DFT results

[ωB97M-V/SMD//B3LYP-D4] transition state in the aqueous cleavage of the Ge-H bond of GeH(GeH3)2-H (a cluster model of germanium) by HF2⁻, 6 further explicit waters, etchant at 1 mol/L, direct path with no adduct; at this point: Ge-F forms, Ge-H breaks and H transfer: Wiberg bond order (WBO) of the germanium–hydrogen bond to the leaving group = 0.32, IAO-derived charge of the germanium center = 0.43 e, q_IAO(leaving H) = -0.23 e, Ge-F WBO (bond being formed) = 0.34
[ωB97M-V/SMD//B3LYP-D4] transition state in the aqueous oxidation of the Ge-H bond of GeH(GeH3)2-H (a cluster model of germanium) by HO2⁻, 3 further explicit waters, etchant at 1 mol/L, one-step oxidation; at this point: Ge-O forms, H-O forms, Ge-H breaks and O-O breaks (remark: probably too high, as this functional overestimates saddles with a long O-O bond): Wiberg bond order (WBO) of the germanium–hydrogen bond to the leaving group = 0.61, IAO-derived charge of the germanium center = 0.17 e, q_IAO(leaving H) = 0.07 e, Ge-O WBO (bond being formed) = 0.16
[ωB97M-V/SMD//B3LYP-D4] transition state in the aqueous cleavage of the Ge-H bond of Ge(GeH3)3-H (a cluster model of germanium) by HF, 3 further explicit waters, etchant at 1 mol/L, direct path with no adduct; at this point: Ge-F forms, Ge-H breaks and H transfer: Wiberg bond order (WBO) of the germanium–hydrogen bond to the leaving group = 0.47, IAO-derived charge of the germanium center = 0.28 e, q_IAO(leaving H) = -0.22 e, Ge-F WBO (bond being formed) = 0.26